First-principles data

When Rb2Fe(SO4)F2 in P21/m (double counting: following, kelvin: 600) is calculated with PBEsol+DMFT at 600 K, the magnetic-ion contribution to the states at the poorer edge of the DMFT gap (0 if there is no gap or a wide band sets it) is 86 %.
We ran PBEsol+DMFT at 600 K with a fixed double counting on Ti3V3Sn2 in R32 (double counting: fixed, kelvin: 600) and found that its magnetic-ion contribution to the states at the poorer edge of the DMFT gap (0 if there is no gap or a wide band sets it) is 0.0 %.